DFT results

crystal	case	theory	remark	result
low-density non-crystalline InGaZnO4 (mass density 4.75 g/cm³)	O atom (bonded to 2 In and 1 Ga; 2.57 Å from the defect) at an O vacancy holding one H (charge -1; as H on metal; the missing O was bonded to 2 In and 1 Ga; nearest metals Ga at 1.7 Å, In at 2.6 Å, Ga at 3.2 Å, Zn at 3.3 Å and In at 3.5 Å)	HSE06 on r2SCAN geometries	such values missed their lab check; a learned potential made the glass; it may ionize in a larger cell; metals trap two of the electrons, and in HSE06 such forms are almost never as stable as charge +1	C_Q(¹⁷O) 5.41 MHz
non-crystalline In–Ga–Zn oxide with [In]:[Ga]:[Zn] = 3:1:1	O atom (bonded to 4 In; 3.98 Å from the defect) at interstitial H (charge -1; as H on metal; nearest metals Ga at 1.7 Å, In at 1.8 Å, Zn at 2.7 Å, In at 3.2 Å and In at 3.3 Å)	DFT (r2SCAN)	such values missed their lab check; a learned potential made the glass; usually not the lowest form at this charge; the sign means little, as η is near 1	C_Q(¹⁷O) 1.87 MHz; quadrupole asymmetry parameter η 0.93
amorphous In-Ga-Zn oxide (In:Ga:Zn = 4:2:3)	O atom (bonded to 1 In and 3 Zn; 3.00 Å from the defect) at an O vacancy holding two H (charge +2; as one H on metal and a hydroxyl; the missing O was bonded to 1 In, 1 Ga and 2 Zn; nearest metals Ga at 1.8 Å, Zn at 2.1 Å, In at 2.5 Å, Zn at 2.9 Å and Zn at 3.5 Å)	LAK on r2SCAN geometries	such values missed their lab check; a learned potential made the glass	C_Q(¹⁷O) 1.84 MHz
amorphous In-Ga-Zn oxide (In:Ga:Zn = 3:1:2)	O atom (bonded to 2 In and 2 Zn; 2.98 Å from the defect) at interstitial H (charge -1; as a hydroxyl; nearest metals Ga at 2.3 Å, In at 2.7 Å, In at 2.7 Å, Zn at 3.1 Å and In at 3.2 Å)	LAK on r2SCAN geometries	such values missed their lab check; a learned potential made the glass; metals trap two of the electrons, and in HSE06 such forms are almost never as stable as charge +1; includes a lasting rearrangement of the glass	C_Q(¹⁷O) 2.79 MHz
non-crystalline In–Ga–Zn oxide with [In]:[Ga]:[Zn] = 2:3:1	O atom (bonded to 2 Ga and 1 Zn; 2.74 Å from the defect) at an O vacancy (charge 0; the missing O was bonded to 1 In and 2 Ga; nearest metals In at 1.4 Å, Ga at 2.0 Å, Ga at 2.5 Å, Zn at 3.5 Å and Ga at 3.5 Å)	LAK on r2SCAN geometries	such values missed their lab check; a learned potential made the glass	C_Q(¹⁷O) 4.28 MHz
non-crystalline In-Ga oxide of metal composition In:Ga = 2:1	O atom (bonded to 3 In; 3.70 Å from the defect) at interstitial H (charge +1; as a hydroxyl; nearest metals Ga at 2.4 Å, In at 2.4 Å, Ga at 2.6 Å, Ga at 2.6 Å and In at 2.8 Å)	LAK on r2SCAN geometries	such values missed their lab check; a learned potential made the glass; includes a lasting rearrangement of the glass	C_Q(¹⁷O) 3.98 MHz
amorphous In-Ga-Zn oxide (In:Ga:Zn = 5:1:6)	O atom (bonded to 2 In, 1 Ga and 1 Zn; 3.46 Å from the defect) at an O vacancy (charge 0; the missing O was bonded to 3 In; nearest metals In at 1.3 Å, In at 2.2 Å, In at 3.0 Å, Zn at 3.3 Å and In at 3.3 Å)	DFT (r2SCAN)	such values missed their lab check; a learned potential made the glass; includes a lasting rearrangement of the glass	C_Q(¹⁷O) -1.82 MHz; quadrupole asymmetry parameter η 0.18